First-principles data

1. Mg3HgSTe3 (Pmm2, No. 25): DFT-PBEsol cell length a 4.452 angstrom, b lattice parameter 8.957 angstrom, lattice parameter c 6.184 angstrom, ρ_calc 4.635 g/cm³, average distance from each atom to its closest neighbor 2.628 angstrom, smallest first-neighbour distance of sulfur 2.445 angstrom
2. AuCu3Sn4 (P2/m, No. 10), -1.5% [100] uniaxial strain: DFT-PBEsol cell length a 5.059 angstrom, b lattice parameter 4.199 angstrom, lattice parameter c 7.253 angstrom, ρ_calc 9.295 g/cm³, average distance from each atom to its closest neighbor 2.597 angstrom, smallest first-neighbour distance of gold 2.529 angstrom
3. SrPbSn2O6 (I-42m): DFT-PBE cell length a 5.756 angstrom, lattice parameter c 8.379 angstrom, ρ_calc 7.517 g/cm³, average distance from each atom to its closest neighbor 2.195 angstrom, smallest first-neighbour distance of oxygen 2.084 angstrom, largest O–ligand distance in the first coordination shell 2.095 angstrom
4. NbMoS3Se (P3m1, No. 156), -1% [1-100] uniaxial strain: PBE+D3(BJ) cell length a 3.236 angstrom, lattice parameter c 12.09 angstrom, ρ_calc 5.478 g/cm³, average distance from each atom to its closest neighbor 2.445 angstrom, smallest first-neighbour distance of selenium 2.526 angstrom, largest Se–ligand distance in the first coordination shell 2.534 angstrom
5. TaNbSb2 (Imm2), -1.6% biaxial strain in the (100) plane: DFT-PBEsol cell length a 3.752 angstrom, b lattice parameter 3.646 angstrom, lattice parameter c 11.90 angstrom, ρ_calc 10.56 g/cm³, average distance from each atom to its closest neighbor 2.759 angstrom, smallest first-neighbour distance of niobium 2.761 angstrom
6. SiGeO4 (Cmmm, No. 65), +3% [001] uniaxial strain: DFT-PBE cell length a 6.059 angstrom, b lattice parameter 6.148 angstrom, lattice parameter c 2.885 angstrom, ρ_calc 5.090 g/cm³, average distance from each atom to its closest neighbor 1.828 angstrom, smallest first-neighbour distance of oxygen 1.796 angstrom
7. corundum-type In2O3 (R-3c), +1% biaxial strain in the (0001) plane: DFT-PBE cell length a 5.636 angstrom, lattice parameter c 14.62 angstrom, ρ_calc 6.875 g/cm³, average distance from each atom to its closest neighbor 2.169 angstrom, smallest first-neighbour distance of oxygen 2.169 angstrom, largest O–ligand distance in the first coordination shell 2.298 angstrom; vs experimental value: unstrained In2O3 (corundum type, R-3c): density 7.31 g/cm³ (calculated from cell); unstrained In2O3 (rhombohedral, R-3c): a = 5.478, c = 14.51 Å
8. TaNb3C2N2 (R-3m, No. 166): DFT-PBE cell length a 3.149 angstrom, lattice parameter c 30.81 angstrom, ρ_calc 9.634 g/cm³, average distance from each atom to its closest neighbor 2.217 angstrom, smallest first-neighbour distance of nitrogen 2.208 angstrom, largest N–ligand distance in the first coordination shell 2.244 angstrom
9. HgCdC2O6 (R-3, No. 148): DFT-PBE cell length a 5.067 angstrom, lattice parameter c 16.89 angstrom, ρ_calc 5.745 g/cm³, average distance from each atom to its closest neighbor 1.515 angstrom, smallest first-neighbour distance of mercury 2.420 angstrom, largest Hg–ligand distance in the first coordination shell 2.420 angstrom
10. Si4C3Ge (Pmm2, No. 25), external pressure of 2 GPa: rev-vdW-DF2 cell length a 2.812 angstrom, b lattice parameter 3.016 angstrom, lattice parameter c 12.63 angstrom, ρ_calc 3.426 g/cm³, average distance from each atom to its closest neighbor 1.961 angstrom, smallest first-neighbour distance of silicon 1.823 angstrom
11. Na3Cr3GeO8 (P2/m, No. 10), +2% [010] uniaxial strain: DFT-PBEsol cell length a 4.989 angstrom, b lattice parameter 6.010 angstrom, lattice parameter c 5.683 angstrom, ρ_calc 4.364 g/cm³, average distance from each atom to its closest neighbor 2.035 angstrom, smallest first-neighbour distance of chromium 1.992 angstrom
12. BeZn2 (Amm2, No. 38): DFT-PBE cell length a 4.043 angstrom, b lattice parameter 2.667 angstrom, lattice parameter c 14.08 angstrom, ρ_calc 6.117 g/cm³, average distance from each atom to its closest neighbor 2.522 angstrom, smallest first-neighbour distance of zinc 2.494 angstrom